First-principles data

Calculations on CsGaB2O5 (space group C2) with r²SCAN+rVV10 yield a density of 3.58 g/cm³, an energy above competing phases of 46 meV/atom and a cohesive energy of 5.83 eV/atom.